bare (001)-oriented monoclinic HfO$_{2}$ surface, ordered monolayer of the carboxylic acid C7HF5O2 (R-COOH → RCOO* + H*, R = pentafluorophenyl, H* on a surface anion), packing density 3.79 molecules/nm², 2 per supercell | rev-vdW-DF2 (remark: includes a rearrangement of the surface) | mean number of bonds to the surface: 3 per molecule | mean bond length from the molecule's O to the surface's Hf: 2.35 Å
α-cristobalite SiO2(101) with 4.9 single silanols per nm², Cl atom (in ClCrO2; bonded to Cr) of the adsorbed product of the step O-H* + CrO2Cl2 → O-CrO2Cl* + HCl, coverage 0.61 per nm² | r²SCAN ΔSCF on r²SCAN+rVV10 geometries (remark: its lab check passed, but had no case like this; the product may have lower forms; less sure, as electrons probably drifted into a level that the hole pulls down) | core-level Cl 2p3/2 binding energy (from the vacuum level of the adsorbate-free surface, calibrated to one measured line): 205.83 eV
amorphous indium gallium zinc oxide with an atomic ratio of In:Ga:Zn = 2:1:3, H atom (of a hydroxyl; nearest O at 0.987 and 1.83 Å; its O has Zn at 1.99 Å (which has 4 O), Zn at 2.13 Å (4 O), Zn at 2.16 Å (5 O)) at interstitial H (charge +1; as a hydroxyl; nearest metals Zn at 2.3 Å, Zn at 2.5 Å, Zn at 2.5 Å, Zn at 2.6 Å and Ga at 2.8 Å) | HSE06 on r²SCAN geometries (remark: such values missed their lab check, which had only other elements; a learned potential made the glass) | quadrupole coupling C_Q of ²H: 0.233 MHz | field-gradient asymmetry η: 0.01
CH$_{3}$CH(CH$_{3}$)OH* → CH$_{3}$CH(CH$_{2}$)OH* + H* on Ru(0001) precovered with 1.3 cod nm⁻², 1.59 nm² cell, cod: 1,5-cyclooctadiene | rev-vdW-DF2 (remark: this method missed its lab check on clean surfaces' barriers; the clean surface's cell may differ in width) | energy of the transition state less that on the clean surface, both relative to the gas: 0.29 eV
3C-carborundum in F$\bar{4}$3m, boron replacing carbon adjacent to a hydrogen interstitial (B$_\text{C}$–H$_\text{i}$), 3C polytype, charge 0, C2v symmetry | RPBE at r²SCAN's lattice | bond length B-H (at the defect): 1.196 Å
β-Ga2O3 in C2/m, In on Ga's site next to Ti on Ga's site, charge +1, on the Ga site with 6 O at 1.94 to 2.07 Å, atom: In with 6 O at 2.06 to 2.22 Å, part of the defect | PBEsol ΔSCF on r²SCAN geometries (remark: such values missed their lab check, which had only other elements) | core-level In 3d binding-energy shift (relative to In on Ga's site at charge 0): 0.49 eV
O_i near the SiO$_{2}$/Si$_{0.75}$Ge$_{0.25}$(001) interface, Si$_{0.75}$Ge$_{0.25}$ coherently strained to Si, 0.1 Å deep in Si$_{0.75}$Ge$_{0.25}$ from interface 1, bonded to 2 Si in the 0 charge state and to 2 Si in the -2 state | HSE06 hybrid DFT (remark: one site in one model; one charge is only metastable; its rebonding leaves an atom further out short of a bond; this method missed its lab check) | transition level above valence band of Si0.75Ge0.25 (0/-1): 3.47 eV | transition level below conduction band of Si0.75Ge0.25 (0/-1): -2.56 eV | transition level above valence band of amorphous SiO2 (0/-1): 7.22 eV | transition level below conduction band of amorphous SiO2 (0/-1): 0.25 eV | transition level above valence band of Si0.75Ge0.25 (0/-2): 2.13 eV | transition level below conduction band of Si0.75Ge0.25 (0/-2): -1.21 eV
amorphous InGaZnO4 of low density (4.75 g/cm³), O atom (of a hydroxyl; neighbours Ga at 1.87 Å (which has 4 O), In at 2.21 Å (6 O); H at 0.964 Å; 0.96 Å from the defect) at interstitial H (charge +1; as a hydroxyl; nearest metals Ga at 2.4 Å, In at 2.7 Å, Ga at 3.3 Å, Zn at 3.5 Å and Ga at 3.7 Å), 1 eV broadening, energy scale calibrated to ZnO's measured peak | r²SCAN with half a core hole (remark: not checked against measurements; a learned potential made the glass) | peak cross-section of the O K-edge absorption (1st of 2 peaks): 1.46 Mb | peak cross-section of the O K-edge absorption (2nd of 2 peaks): 1.02 Mb